DFT results

| crystal | space group | theory | remark | MLIP energy of adjacent coadsorbed N2 fragments (MLIP-relaxed structures) [eV] |
|---|---|---|---|---|
| Co8 Ir15 Zn9(0001) | P3m1 | PET-MAD, on structures that it relaxed and DFT didn't | on the Ir3Zn side of (0001), next to Ir and Zn | 1.59 |